the reaction CH3CH2C* → CH3CHC* + H* on Al-terminated γ-TiAl(110) / RPBE//rev-vdW-DF2 (remark: not checked against measurements) / energy change of the surface reaction, each species adsorbed on its own: 0.08 eV
amorphous Al2O3 with 7.2×10¹⁴ OH/cm², reaction O-H* + SiMe2(NMe2)2 → O-SiMe2(NMe2)* + HNMe2 (SiMe2(NMe2)2 = bis(dimethylamino)dimethylsilane), slab cell with a surface area of 1.11 nm² / HSE06-D3(BJ)//r²SCAN+rVV10 (remark: not checked against measurements; one patch of a glass that a learned potential made; the slab has a lower form) / net reaction energy with reactants and products at infinite separation: -1.15 eV
surface reaction cyclo[CH2CH2CH2CH2CH2CH2CH2CH](ads) → cyclo[CH2CH2CH2CH2CH2CH2CHCH](ads) + H(ads) on Cu(111) / RPBE//rev-vdW-DF2 (remark: not checked against measurements) / energy change of the surface reaction, each species adsorbed on its own: -0.30 eV
bare (110) facet of RuAl, etch step HBr(g) → Br (on 2 Ru) + H (on 2 Ru) (HBr breaking its H-Br bond), A = 1.00 nm² per surface cell / r²SCAN+rVV10 (remark: not checked against measurements; a state may be no true minimum; its electronic state is in doubt; r2SCAN+rVV10's magnetism here may be an artefact) / ΔE_rxn (separated reactants → product): -2.66 eV
reaction Ru(acac)3* + O* → Ru(acac)2* + CH3C(O)2CHC(CH3)O* on Ru(10-11), acac: acetylacetonate / RPBE//rev-vdW-DF2 (remark: this method puts whole depositions too far uphill; close to its periodic image, so may depend on the cell's size) / energy change of the surface reaction, each species adsorbed on its own: 0.49 eV
Al(CH3)3Cl* fragmentation step giving Al(CH3)2Cl* + CH3* on a CoAl(110) slab with an Al/Co mixed termination / r²SCAN+rVV10//rev-vdW-DF2 (remark: this method puts whole depositions too far uphill; the slab's lower magnetic state isn't used) / energy change of the surface reaction, each species adsorbed on its own: -1.18 eV
Si3N4 with an amorphous structure, reaction Si-N + H2S → Si-SH + H-N of one molecule with one Si-N bond, local geometry of one site picked for low-energy transition and final states: 1.65 Å bond from the attacked Si (4 N ligands) to the leaving N (bound to 3 Si, angles to the bond 118° and 132°) / rev-vdW-DF2 on r²SCAN+rVV10 geometries (remark: the same calculation in r2SCAN+rVV10 missed its lab check on reaction energies; a learned potential made the glass; the molecule splits at another bond first; the attacked bond doesn't fully break) / reaction energy ΔE referenced to the isolated molecule and the bare glass, negative if favorable: 0.38 eV
methylated amorphous SiO2 with 2.8 × 10¹⁴ Si-CH3/cm² and 1.4 × 10¹⁴ OH/cm² (SiOCH model), reaction O-H* + Ge2H6 → O-GeH3* + GeH4, slab cell with a surface area of 1.45 nm² / ωB97M-V//r²SCAN+rVV10 (remark: not checked against measurements; one patch of a glass that a learned potential made; the slab may have a lower form) / reaction energy from the separated reactants to the adsorbed products: -0.50 eV / net reaction energy with reactants and products at infinite separation: -0.13 eV / desorption energy E_des of the gas-phase product: 0.37 eV
the reaction CH3CC* → CH2CC* + H* on Si-terminated TaSi2(10-12) / optB88-vdW//rev-vdW-DF2 (remark: not checked against measurements) / energy change of the surface reaction, each species adsorbed on its own: 0.56 eV
the reaction CH2* → CH* + H* on Al-terminated Al3Ti(110) / optB88-vdW//rev-vdW-DF2 (remark: not checked against measurements) / energy change of the surface reaction, each species adsorbed on its own: 0.27 eV
hydroxylated (0001) surface of wurtzite-type ZnO, bearing 5.6 bridging OH groups per square nanometre, reaction O-H* + WF6 → O-WF5* + HF (first ligand exchange), lateral cell area of 1.08 nm² / ωB97M-V//r²SCAN+rVV10 (remark: not checked against measurements; the polar slab has an unscreened field) / net reaction energy including product desorption, from separated reactants to separated products: -1.74 eV / reaction energy from separated reactants to separated products, best site found: -1.87 eV / E(adsorbed products) − E(separated reactants), before desorption: -2.47 eV / desorption energy E_des (gaseous product): 0.73 eV
the reaction CH2C(CH)CH2* → CH2C(C)CH2* + H* on Mo(111) / r²SCAN+rVV10//rev-vdW-DF2 (remark: not checked against measurements) / energy change of the surface reaction, each species adsorbed on its own: -0.56 eV
reaction MoOCl4* + SiH3* → MoOCl3* + SiH3Cl* on Si-terminated hexagonal MoSi2(10-11) / RPBE//rev-vdW-DF2 (remark: this method puts whole depositions too far uphill) / energy change of the surface reaction, each species adsorbed on its own: -0.17 eV
clean SrO-terminated (001) surface of tetragonal SrTiO3, etch step COF2(g) → COF (on 1 O and 2 Sr) + F (on 3 Sr and 1 Ti) (COF2 breaking its C-F bond), A = 1.21 nm² per surface cell / ωB97M-V//r²SCAN+rVV10 (remark: not checked against measurements) / ΔE_rxn (separated reactants → product): -4.05 eV
the reaction CCHCHCHCHC* → CCHCHCCHC* + H* on Rh(111) / rev-vdW-DF2 (remark: not checked against measurements) / energy change of the surface reaction, each species adsorbed on its own: 0.15 eV
reaction AlH(Cp)* → AlH* + (Cp)* on Al/Ni-terminated NiAl(110) / r²SCAN+rVV10//rev-vdW-DF2 (remark: this method puts whole depositions too far uphill) / energy change of the surface reaction, each species adsorbed on its own: 0.18 eV
amorphous HfO2 with 6.7×10¹⁴ OH/cm², reaction CH3S* + H* → MeSH at a full inhibitor layer of methanethiol (bound by MeSH + OH* → CH3S* + H2O; 3.3 per nm²), slab cell with a surface area of 1.19 nm² / ωB97M-V//r²SCAN+rVV10 (remark: r2SCAN+rVV10 missed its lab check on layers' densities and losses; one patch of a glass that a learned potential made) / ΔE_rxn to the adsorbed products: 0.90 eV / ΔE_rxn to the separated products: 2.27 eV / desorption energy E_des of the gas-phase product: 1.37 eV
H/Ge(100)-(2×1) with H-Ge-Ge-H dimers, etch step (*Ge)GeH3 + H(g) → *Ge• + GeH4(g) (H• breaking the last Ge-Ge back bond; once the site has reacted with 2 H2), 1.28 nm² slab model / HSE06-D3(BJ)//r²SCAN+rVV10 (remark: not checked against measurements; may include the relief of strain in an etched pit) / reaction energy ΔEr (free reactants → free products): -1.18 eV / reaction energy ΔEr (free reactants to adsorbed products, desorption excluded): -1.56 eV / desorption energy E_des of the volatile product: 0.37 eV
NH2N* → NH2* + N* on the Mo/N-terminated β-Mo2N(001) surface / optB88-vdW//rev-vdW-DF2 (remark: not checked against measurements) / energy change of the surface reaction, each species adsorbed on its own: -1.83 eV
otherwise H-terminated Si(001)-(2×1), reaction SiH2Cl2(g) → SiH2Cl* + Cl* (dissociative adsorption; SiH2Cl goes to the Si atom and Cl to the Sb atom) at the two atoms of one dimer (bare Si and bare Sb), lateral cell area of 2.36 nm² / r²SCAN+rVV10 (remark: not checked against measurements; other bonds change too; the surface rearranged as it relaxed) / reaction energy ΔE, separated reactants → product: -0.05 eV
Al(N(CH3)2)3* + ScI3* → Al(N(CH3)2)3I* + ScI2* on the Al/Sc-terminated Al3Sc(111) surface / r²SCAN+rVV10//rev-vdW-DF2 (remark: this method puts whole depositions too far uphill) / energy change of the surface reaction, each species adsorbed on its own: 0.95 eV
otherwise clean Si0.75Ge0.25(001)-(2×1), reaction H* + H* → H2(g) (recombinative desorption) at neighbouring atoms of two dimers in one row (Si-H and Si-H), lateral cell area of 2.41 nm² / rev-vdW-DF2//r²SCAN+rVV10 (remark: not checked against measurements; one random arrangement of the alloy) / ΔE_rxn (separated products): 1.54 eV / energy change of reaction up to the adsorbed products: 1.48 eV / desorption energy E_des (gaseous product): 0.07 eV
amorphous SiO2 (OH/Si = 1/6, modeled as Si36O75H6), reaction Si-O + H2O → Si-OH + H-O of one molecule with one Si-O bond, one representative site, d(Si–O) = 1.62 Å, ∠Si–O–Si = 131°, attacked Si bound to 4 O, leaving O to 2 Si / r²SCAN+rVV10 (remark: this method missed its lab check on reaction energies; the glass is a bond-switching model) / reaction energy ΔE referenced to the isolated molecule and the bare glass, negative if favorable: 0.41 eV
amorphous Ta2O5 with 4.7×10¹⁴ OH/cm², reaction HfCp2Cl2 → Hf(C5H5)2Cl* + Cl* (HfCp2Cl2 = dichlorobis(cyclopentadienyl)hafnium), slab cell with a surface area of 1.27 nm² / HSE06-D3(BJ)//r²SCAN+rVV10 (remark: not checked against measurements; one patch of a glass that a learned potential made; the slab has a lower form) / reaction energy from the separated reactants to the adsorbed products: -1.56 eV
(2×1)-reconstructed Si0.5Ge0.5(100) with each dimer atom capped by one Cl, reaction GeH4 → GeH3* + H*, slab cell with a surface area of 1.22 nm² / r²SCAN+rVV10 (remark: not checked against measurements; one random arrangement of the alloy) / reaction energy from the separated reactants to the adsorbed products: 0.32 eV
a-InGaZnO4 surface, OH coverage 6.9 nm⁻², reaction O-H* + O-GaMe2* → (O)2GaMe* + CH4 (later ligand exchange; following O-H* + GaMe3 → O-GaMe2* + CH4; the grafted Ga is bonded to two O of the surface), lateral cell area of 1.16 nm² / rev-vdW-DF2//r²SCAN+rVV10 (remark: not checked against measurements; one patch of a glass that a learned potential made) / reaction energy to infinitely separated products (best site among those sampled): 0.20 eV
surface reaction cyclo[C(CH2CH3)CH2CH2CH2CH](ads) → cyclo[C(CH2CH3)CH2CH2CHCH](ads) + H(ads) on Co(0001) / optB88-vdW//rev-vdW-DF2 (remark: not checked against measurements) / energy change of the surface reaction, each species adsorbed on its own: -0.11 eV
elementary step NH2* + O* → NH* + OH* on Ni(111) / optB88-vdW//rev-vdW-DF2 (remark: not checked against measurements) / energy change of the surface reaction, each species adsorbed on its own: -0.13 eV
Ta(CH3O)2(NH)* isomerization to Ta(CH3OH)(CH3O)N* on ε-TaN(10-11) (N termination) / optB88-vdW//rev-vdW-DF2 (remark: this method puts whole depositions too far uphill) / energy change of the surface reaction, each species adsorbed on its own: 1.35 eV
Si(100)-2×1:H, with a single H on every dimer atom, reaction Si-H* + HfCp2Me2 → Si-Me* + HfH(C5H5)2Me (HfCp2Me2 = bis(cyclopentadienyl)dimethylhafnium), slab cell with a surface area of 1.18 nm² / optB88-vdW//r²SCAN+rVV10 (remark: not checked against measurements) / reaction energy from the separated reactants to the adsorbed products: -0.83 eV / net reaction energy with reactants and products at infinite separation: -0.17 eV / desorption energy E_des of the gas-phase product: 0.66 eV
NHNH* → 2 NH* on Ir(211) / rev-vdW-DF2 (remark: not checked against measurements) / energy change of the surface reaction, each species adsorbed on its own: -1.06 eV
the reaction SiClCH2CHCH2* → SiCH2CHCH2* + Cl* on Si-terminated CoSi2(111) / optB88-vdW//rev-vdW-DF2 (remark: not checked against measurements) / energy change of the surface reaction, each species adsorbed on its own: 0.22 eV